DFT results

- Y3HfCu2 (space group P4/mmm): DFT-PBEsol formation energy -0.08 eV per atom
- AuMo2C (space group R-3m): r²SCAN+SOC formation energy 0.00 eV per atom
- IrNaSe2 (space group R-3m): r²SCAN+rVV10 formation energy -0.72 eV per atom
- Ru3W (space group Pmm2): DFT-HSE06 (remark: doubtful: it includes the strain energy of another functional's geometry) formation energy -0.02 eV per atom
- Nb5ZrN6 (space group P-6m2): MACE-MPA-0 (machine-learned potential) formation energy -1.21 eV per atom
- W2NbMo5 (space group C2/m): MACE-MPA-0 (machine-learned potential) formation energy -0.04 eV per atom
- Al2PAs (space group R-3m): DFT-PBEsol formation energy -0.30 eV per atom
- Fe4RuNb (space group F-43m): DFT-r2SCAN formation energy -0.03 eV per atom
- Hg4BeSe5 (space group I-4): MS2 (remark: doubtful: it includes the strain energy of another functional's geometry) formation energy -0.30 eV per atom
- ZnTiHf (space group P4/nmm): DFT-PBEsol formation energy -0.16 eV per atom
- AlCa3O (space group Pm-3m): vdW-DF-C09 formation energy -1.48 eV per atom
- Zn2CdS2Se (space group P3m1): DFT-HSE06 (remark: doubtful: it includes the strain energy of another functional's geometry) formation energy -0.83 eV per atom
- Al2Ga2SrBa (space group P4mm): DFT (LDA) formation energy -0.42 eV per atom
- SnZnPAs (space group R3m): AM05 formation energy -0.14 eV per atom
- W2ScSi2 (space group P4/mbm): PET-MAD-S 1.6 (machine-learned potential) formation energy -0.29 eV per atom
- La3LuO6 (space group P3m1): DFT-r2SCAN formation energy -3.67 eV per atom
- ZnCd2MgO4 (space group Cm): DFT-PBEsol formation energy -1.52 eV per atom
- SrGe2Te3 (space group P-3m1): rSCAN formation energy -0.59 eV per atom
- Ti2CB (space group P-3m1): SevenNet-0 (machine-learned potential) formation energy -0.67 eV per atom
- Ca3MgCu2 (space group P4/mmm): DFT-PBEsol formation energy -0.02 eV per atom
- V2CdCaO7 (space group C2): DFT-r2SCAN formation energy -2.61 eV per atom
- TiNbAlC (space group P-6m2): DFT-PBEsol formation energy -0.71 eV per atom
- Nb2ScK3O8 (space group P-3m1): SCAN+rVV10 formation energy -2.92 eV per atom
- AgScTe2 (space group P-42_1m): PET-OMat-S (machine-learned potential) formation energy -0.79 eV per atom